Computed values

formula, symmetry, case, method, remark, result
amorphous In-Zn-O with In:Zn = 1:5, -, "Zn atom (neighbours O at 1.95, 1.97 and 1.98 Å; H at 1.66 Å; nearest metal Zn at 2.92 Å; 1.66 Å from the defect) at an O vacancy with one H 2.6 Å away (charge +1; as H on metal; the missing O was bonded to 1 In and 3 Zn; the metals nearest to the vacant site are Zn at 2.4 Å, Zn at 2.6 Å, Zn at 2.7 Å, In at 2.9 Å and Zn at 3.1 Å)", r²SCAN ΔSCF, "not checked against measurements; a learned potential made the glass; includes a lasting rearrangement of the glass; without the cell's charged background, about 0.2 eV higher per unit of positive charge", zinc 2p core-level binding energy minus its mean value in the film without defects 0.47 eV
amorphous Ga-Zn-O with Ga:Zn = 2:1, -, "Zn atom (neighbours O at 1.91, 1.97, 2.01 and 2.12 Å; nearest metal Ga at 3.08 Å), defect-free, quenched sample 5", r²SCAN ΔSCF, not checked against measurements; a learned potential made the glass, zinc 2p core-level binding energy minus its mean value in the film without defects -0.18 eV
amorphous Ga-Zn-O with Ga:Zn = 1:1, -, "Zn atom (with a share of the trapped electrons; neighbours O at 1.98, 1.98 and 2.28 Å; nearest metal Ga at 2.38 Å; 2.39 Å from the defect) at interstitial H (charge -1; as a hydroxyl; nearest metals Ga at 2.3 Å, Zn at 2.4 Å, Zn at 2.6 Å, Zn at 2.7 Å and Zn at 2.9 Å)", HSE06 ΔSCF on r²SCAN geometries, "not checked against measurements; a learned potential made the glass; metals trap two of the electrons; without the cell's charged background, about 0.2 eV higher per unit of positive charge", zinc 2p core-level binding energy minus its mean value in the film without defects -0.23 eV
amorphous Ga-Zn oxide (Ga:Zn = 1:5), -, "Zn atom (with a share of the trapped electrons; neighbours O at 1.92 and 2.15 Å; nearest metal Zn at 2.45 Å; 2.73 Å from the defect) at interstitial H (charge -1; as a hydroxyl; nearest metals Ga at 2.4 Å, Zn at 2.6 Å, Zn at 2.7 Å, Zn at 2.8 Å and Zn at 2.8 Å)", HSE06 ΔSCF on r²SCAN geometries, "not checked against measurements; a learned potential made the glass; metals trap two of the electrons, and in HSE06 such forms are almost never as stable as charge +1; includes a lasting rearrangement of the glass; without the cell's charged background, about 0.2 eV higher per unit of positive charge", zinc 2p core-level binding energy minus its mean value in the film without defects 0.05 eV
amorphous In-Zn-O with In:Zn = 1:2, -, "Zn atom (neighbours O at 1.96, 1.96 and 2.03 Å; H at 1.62 Å; nearest metal In at 2.80 Å; 1.62 Å from the defect) at an O vacancy holding one H (charge -1; as H on metal; the missing O was bonded to 2 In and 2 Zn; nearest metals In at 1.9 Å, Zn at 2.1 Å, Zn at 2.1 Å, In at 2.2 Å and Zn at 3.5 Å)", LAK ΔSCF on r²SCAN geometries, "not checked against measurements; a learned potential made the glass; it may ionize in a larger cell; metals trap two of the electrons, and in HSE06 such forms are almost never as stable as charge +1; without the cell's charged background, about 0.2 eV higher per unit of positive charge", zinc 2p core-level binding energy minus its mean value in the film without defects -0.03 eV
zinc-blende ZnSe, -, "N-on-Se substitution next to the H interstitial, charge 0, atom: Zn with 1 N at 1.99 Å and 3 Se at 2.48 to 2.54 Å, 2.0 Å from the defect", PBEsol ΔSCF on r²SCAN geometries, "such values missed their lab check, which had only other elements", Zn 2p core-level shift relative to the perfect crystal -0.26 eV
amorphous In-Ga-Zn oxide (In:Ga:Zn = 1:3:6), -, "Zn atom (neighbours O at 1.93, 2.01 and 2.04 Å; H at 1.64 Å; nearest metal Zn at 2.92 Å; 1.64 Å from the defect) at an O vacancy holding two H (charge +2; as one H on metal and a hydroxyl; the missing O was bonded to 4 Zn; nearest metals Zn at 1.8 Å, Zn at 2.1 Å, Zn at 2.7 Å, Zn at 2.9 Å and Ga at 3.5 Å)", LAK ΔSCF on r²SCAN geometries, "not checked against measurements; a learned potential made the glass; without the cell's charged background, about 0.2 eV higher per unit of positive charge", zinc 2p core-level binding energy minus its mean value in the film without defects 0.32 eV
a-Al2O3-coated a-In3GaZn2O8, -, Zn atom (bonded to 4 O at 1.88 to 2.02 Å; 1.5 Å from the defect's centre; 2.3 Å into the amorphous In3GaZn2O8 from the interface) at an In vacancy with added H (charge -2; 2.3 Å into the amorphous In3GaZn2O8 from the interface) in a stack, PBEsol ΔSCF on HSE06 geometries, atoms' shifts narrowly missed their lab check; one small model of the interface; includes a wider rearrangement of the stack; atoms move off their sites, "Zn 2p binding energy shift with respect to the same atom without the defect -0.49 eV; initial-state component of the Zn 2p CLS vs. the same atom in the defect-free cell -0.42 eV; screening part of the defect-induced Zn 2p core-level shift (same atom, with vs. without the defect) -0.07 eV"
amorphous Ga-Zn-O with Ga:Zn = 1:2, -, "Zn atom (neighbours O at 1.88, 1.92, 1.99 and 2.04 Å; nearest metal Zn at 2.94 Å; 2.89 Å from the defect) at an O vacancy (charge +2; the missing O was bonded to 1 Ga and 3 Zn; nearest metals Zn at 2.5 Å, Zn at 2.7 Å, Zn at 2.8 Å, Zn at 2.9 Å and Ga at 3.0 Å)", HSE06 ΔSCF on r²SCAN geometries, "not checked against measurements; a learned potential made the glass; includes a lasting rearrangement of the glass; without the cell's charged background, about 0.2 eV higher per unit of positive charge", zinc 2p core-level binding energy minus its mean value in the film without defects -1.05 eV
amorphous InGaZnO_x (In/Ga/Zn molar ratio 1/1/4), -, metal with a share of the trapped electrons at interstitial H (charge -1; with two electrons trapped on metals), r²SCAN ΔSCF, "not checked against measurements; a learned potential made the glass; without the cell's charged background, about 0.2 eV higher per unit of positive charge; most sites may ionize in a larger cell; most sites include a lasting rearrangement of the glass; most sites are probably less stable than at charge +1", "mean shift in Zn 2p core-electron binding energy (ΔCEBE) across 15 sites where the atom is zinc, measured from that element's average in the defect-free film -0.03 eV; Zn 2p binding energy minus its mean value in the defect-free film (minimum over 15 Zn sites) -0.61 eV; highest Zn 2p core-level shift among 15 Zn sites, relative to the mean Zn 2p binding energy of the defect-free film 0.36 eV"
a-InGaZnO4 at a low density of 5.24 g/cm³, -, "Zn atom (neighbours O at 1.93 and 1.96 Å; H at 1.62 Å; nearest metal Ga at 2.65 Å; 1.59 Å from the defect) at an O vacancy with one H 2.4 Å away (charge -1; as H on metal; the missing O was bonded to 1 Ga and 2 Zn; the metals nearest to the vacant site are Zn at 1.5 Å, Ga at 1.6 Å, Zn at 1.6 Å, Zn at 3.5 Å and Ga at 3.6 Å)", HSE06 ΔSCF on r²SCAN geometries, "not checked against measurements; a learned potential made the glass; metals trap two of the electrons, and in HSE06 such forms are almost never as stable as charge +1; without the cell's charged background, about 0.2 eV higher per unit of positive charge", zinc 2p core-level binding energy minus its mean value in the film without defects -0.34 eV
zinc-blende ZnS, F-43m, "N-on-S substitution, charge -1, atom: Zn with 1 N at 1.95 Å and 3 S at 2.42 Å, 2.0 Å from the defect", HSE06 ΔSCF on r²SCAN geometries, "such values missed their lab check, which had only other elements", Zn 2p core-level shift relative to the perfect crystal -0.89 eV
a-Al2O3-coated a-InGaZnO4, -, Zn atom (bonded to 3 O at 1.85 to 1.99 Å; 3.9 Å from the defect's centre; 0.4 Å into the amorphous InGaZnO4 from the interface) at N on O's site with added H (charge +6; 3.7 Å into the amorphous InGaZnO4 from the interface) in a stack, r²SCAN ΔSCF on HSE06 geometries, atoms' shifts narrowly missed their lab check; one small model of the interface; includes a wider rearrangement of the stack; an unsure alignment; atoms move off their sites, "Zn 2p BE shift (reference: mean peak position inside the amorphous InGaZnO4, defect absent) 1.95 eV"
amorphous Ga-Zn oxide (Ga:Zn = 5:1), -, "Zn atom (neighbours O at 1.95, 1.95 and 1.97 Å; H at 1.61 Å; nearest metal Ga at 2.89 Å; 1.61 Å from the defect) at interstitial H (charge -1; as H on metal; nearest metals Zn at 1.6 Å, Ga at 1.7 Å, Ga at 3.0 Å, Ga at 3.1 Å and Ga at 3.6 Å)", LAK ΔSCF on r²SCAN geometries, "not checked against measurements; a learned potential made the glass; usually not the lowest form at this charge; without the cell's charged background, about 0.2 eV higher per unit of positive charge", zinc 2p core-level binding energy minus its mean value in the film without defects -0.36 eV
a-Al2O3-coated a-InGaZn4O7, -, Zn atom (bonded to 3 O at 2.03 to 2.10 Å and 1 C at 2.05 Å; bonded to the added C; 1.1 Å into the amorphous InGaZn4O7 from the interface) at C on O's site with added H (charge -1; 1.6 Å into the amorphous InGaZn4O7 from the interface) in a stack, r²SCAN ΔSCF on HSE06 geometries, atoms' shifts narrowly missed their lab check; one small model of the interface, "Zn 2p BE shift (reference: mean peak position inside the amorphous InGaZn4O7, defect absent) -0.56 eV"
amorphous In-Ga-Zn oxide (In:Ga:Zn = 2:1:3), -, "Zn atom (neighbours O at 1.91, 1.95, 2.12, 2.24 and 2.31 Å; nearest metal Zn at 2.67 Å; 3.49 Å from the defect) at an O vacancy (charge +2; the missing O was bonded to 3 In and 1 Zn; nearest metals In at 2.3 Å, In at 2.3 Å, In at 2.4 Å, Zn at 2.8 Å and Zn at 3.3 Å)", HSE06 ΔSCF on r²SCAN geometries, "not checked against measurements; a learned potential made the glass; without the cell's charged background, about 0.2 eV higher per unit of positive charge", zinc 2p core-level binding energy minus its mean value in the film without defects 0.24 eV